formula; space group; theory; remark; result; expt.
orthorhombic La4InC; Cmcm, no. 63; DFT (r2SCAN); elastically unstable; "elastic tensor component C11 99.8 GPa; elastic tensor component C12 26.0 GPa; elastic tensor component C13 18.2 GPa; elastic tensor component C22 37.4 GPa; elastic tensor component C23 10.6 GPa; elastic tensor component C33 83.8 GPa"; -
orthorhombic SrCoPdAl5; Imm2, no. 44; DFT (r2SCAN); -; "ε″ (interband, 3 eV) 13; ε″ (interband, 5 eV) 6.5"; -
tetragonal Fe4RuIr5; P4/mmm, no. 123; DFT (r2SCAN); -; magnitude of the spin contribution to the iron magnetic moment in the presence of SOC 3.11 Bohr magnetons; -
hexagonal Y3IrPt2In3; P-62m, no. 189; DFT (r2SCAN); -; "small-sphere absorption in water over the 400–700 nm range 16 μm²/μm³; small-sphere absorption in water over the 700–1350 nm range 7.9 μm²/μm³"; -
orthorhombic Mg2CoH4; Cmcm, no. 63; DFT (r2SCAN); -; "mean Bader charge on magnesium atoms 1.65 e; mean Bader charge on cobalt atoms -0.60 e; mean Bader charge on hydrogen atoms -0.67 e"; -
Fr2NaScCl6; Fm-3m; r²SCAN+rVV10; -; effective mass of electrons 4.30 m₀; -
orthorhombic ScMg2Ag2; Cmmm, no. 65; DFT (r2SCAN); -; "partial DOS of Sc 3d states at E_F per eV and Sc atom 0.90; partial DOS of Ag 4d states at E_F per eV and Ag atom 0.044"; -
tetragonal CaCuF4; I4/mcm, no. 140; DFT (r2SCAN); -; "elastic tensor component C11 129 GPa; elastic tensor component C12 59.7 GPa; elastic tensor component C13 61.5 GPa; elastic tensor component C33 173 GPa; elastic tensor component C44 33.7 GPa; elastic tensor component C66 44.8 GPa"; -
monoclinic Ta4Nb2C3P3; C2/c, no. 15; DFT (r2SCAN); -; "plasma energy ħω_p 4.77 eV; square root of the mean-square Fermi velocity 6.30 ×10⁵ m/s; interconnect figure of merit ρλ 14.2 ×10⁻¹⁶ Ω m²; minimum unscreened plasma frequency 4.70 eV; ħω_p (max) 4.83 eV; figure of merit ρλ along the optimal transport axis 14.0 ×10⁻¹⁶ Ω m²"; -
orthorhombic TiTaMn; Imma, no. 74; DFT (r2SCAN); -; "unsigned quadrupole coupling constant (QCC) of Ta 389 MHz; highest nuclear quadrupole resonance frequency of tantalum 74.9 MHz; V_zz at the Mn nucleus -2.68 ×10²¹ V/m²; η of the EFG at Mn 0.91; unsigned quadrupole coupling constant (QCC) of Mn 21.4 MHz; highest nuclear quadrupole resonance frequency of manganese 5.73 MHz"; -
orthorhombic Ti6Co5Pt; Immm, no. 71; DFT (r2SCAN); -; bulk modulus K 169 GPa; -
NiIrGe2; Pmn21; DFT (r2SCAN); -; "real permittivity ε′ at 633 nm 6.8; Im(ε) at 633 nm 22"; -
trigonal RbFe(SeO4)2; P321, no. 150; r²SCAN+U; -; "V_zz at the Se nucleus -7.23 ×10²¹ V/m²; η of the EFG at Se 0.00"; -
triclinic C5H10Cl4N3O2P3; P-1, no. 2; r²SCAN+rVV10; -; "hole mass 11° off the a-axis 6.3 m₀; hole mass along an axis tilted 8° from [01−1] 14 m₀; hole mass along an axis tilted 12° from [011] 34 m₀"; -
tetragonal Mg2Ir5SiB2; P4/mbm, no. 127; DFT (r2SCAN); metallic, and in good metals electrons carry most of the heat; "B/G 2.05; longitudinal speed of sound 5.53 km/s; transverse speed of sound 3.01 km/s; average sound velocity 3.36 km/s; Debye temperature T_D 430 K; κ_min 1.2 W/mK"; -
RbAuPSe2S; C2/m; hybrid DFT (HSE06); -; "theoretical E_g (direct) 2.04 eV; theoretical energy gap including spin-orbit interaction 1.90 eV; theoretical direct band gap with SOC 2.01 eV"; -
hexagonal GaAmO3; P6_3/mmc, no. 194; DFT (r2SCAN); -; "m_e* in the ab plane 0.36 m₀; electron m* (∥ c) 0.89 m₀"; -
Y2NiRh4P3; P-4m2; DFT (r2SCAN); -; "average QTAIM atomic volume of Y 14.3 Å3; average QTAIM atomic volume of Ni 12.1 Å3; average QTAIM atomic volume of Rh 17.4 Å3; average QTAIM atomic volume of P 15.8 Å3"; -
monoclinic RaPu(PO4)2; C2/c, no. 15; r²SCAN+U; -; average volume per atom 13 Å3/atom; -
trigonal Ca3Au2As; P-3m1, no. 164; DFT (r2SCAN); -; "wavelength of the reflectance dip 740 nm; R at the reflectance dip 36 %"; -
EuGeS3; P-1; r²SCAN+rVV10; -; "G-modulus 19.9 GPa; modulus of elasticity 50.2 GPa; Poisson ratio 0.26; mass density 4.34 g cm⁻³; bulk modulus B 33.2 GPa; universal anisotropy factor A_U 0.64"; density 4.22 g/cm³ (triclinic, directly measured)
trigonal LaIrF6; P-31c, no. 163; DFT (r2SCAN); -; "m_e* in the ab plane 11 m₀; electron m* (∥ c) 6.5 m₀"; -
rhombohedral calcium selenide (CaSe); R3m, no. 160; r²SCAN+rVV10; -; effective mass of electrons 0.59 m₀; -
orthorhombic Hf5Ga6; Cmmm, no. 65; DFT (r2SCAN); -; "CIE L* 73; CIELAB a* 2; b* value 4; chroma C* 4"; -
monoclinic Mg8Pt2Au; C2/m, no. 12; DFT (r2SCAN); -; elastic tensor component C46 1.8 GPa; -
orthorhombic CaVO3; Pnma, no. 62; hybrid DFT (HSE06); -; theoretical band gap 1.7 eV; -
Sc2PaMoO8; Cmmm; hybrid DFT (HSE06); -; largest unsigned sphere-projected magnetic moment among molybdenum sites 0.50 Bohr magnetons; -
HfTiSi4; Amm2; DFT (r2SCAN); -; "ε″ (interband, 0.5 eV) 65; ε″ (interband, 0.75 eV) 36; ε″ (interband, 1 eV) 30; ε″ (interband, 1.25 eV) 26; ε″ (interband, 1.5 eV) 23; ε″ (interband, 2 eV) 24"; -
cubic InZr4S8; F-43m, no. 216; DFT (r2SCAN); -; "G-modulus 23.0 GPa; modulus of elasticity 59.8 GPa; Poisson ratio 0.30; mass density 4.06 g cm⁻³; bulk modulus B 50.3 GPa; universal anisotropy factor A_U 0.02"; -
triclinic Mg2Ga5Al2; P-1, no. 2; DFT (r2SCAN); -; "partial DOS of Ga 4s states at E_F per eV and Ga atom 0.085; partial DOS of Ga 4p states at E_F per eV and Ga atom 0.35; partial DOS of Al 3p states at E_F per eV and Al atom 0.22"; -
cubic EuMgCdTl; F-43m, no. 216; DFT (r2SCAN); -; "ε″ (interband, 0.5 eV) 43; ε″ (interband, 0.75 eV) 51; ε″ (interband, 1 eV) 44; ε″ (interband, 1.25 eV) 56; ε″ (interband, 1.5 eV) 36; ε″ (interband, 2 eV) 15"; -
monoclinic Ba2NpO5; C2/c, no. 15; hybrid DFT (HSE06); -; theoretical E_g (direct) 4.11 eV; -